According to DFT-r2SCAN, monoclinic Sr3Hg2P4 (space group C2/m) (under biaxial strain of +1% in the (010) plane) has a strain energy of 1.452 meV atom⁻¹ and an avg. in-plane stress (+ = tension) of 0.990 GPa.
At the DFT-HSE06 level, HfSi5N8 (space group I-4) shows a theoretical bandgap of 4.77 eV.
At the DFT-r2SCAN level, rhombohedral Ag2O (space group R-3m) shows a cell parameter a of 3.146 Å, a lattice constant c of 29.96 Å, a density of 8.991 g/cm³, a mean NN distance of 2.307 Å, a shortest O–neighbor distance in the first coordination shell of 2.288 Å and a longest center-to-vertex distance in the O coordination polyhedron of 2.345 Å. When Ag2O (cubic, Pn-3m) is measured, the density is 7.22 g/cm³ (298 K).
At the DFT (LDA) level, trigonal LiHf2N3 (space group P-3m1) shows a theoretical lowest direct band-gap energy E_dir of 2.608 eV.
At the DFT-r2SCAN level, monoclinic Mg2MnCdSeTe3 (space group Pm) (remark: not the ground state) shows an enthalpy of formation of -0.89 eV/atom.
At the Hartree-Fock level, hexagonal InHF2 (space group P6_3/mmc) shows a G_VRH of 3.12 GPa, a Hill-averaged Young's modulus of 8.71 GPa, an elastic modulus C11 of 19.69 GPa, an elastic modulus C12 of 11.77 GPa and an elastic modulus C13 of 10.41 GPa.
At the DFT-r2SCAN level, Co2Pt2NiAl (space group C2/m) (-1.5% uniaxial strain along [001]) (remark: doubtful: the cells may be in different spin or electronic states, so their differences needn't come from the stated change) shows a magnetization M of 0.71 μB per atom.
According to DFT-PBEsol, Y3PdNiCuSi3 (space group P-6) (+2.4% biaxial strain in the (0001) plane) has an electronic DOS in a window of about ±0.2 eV centered on the Fermi energy of 0.329 states/eV per atom, a strain energy of 9.273 meV atom⁻¹ and an avg. in-plane stress (+ = tension) of 3.587 GPa.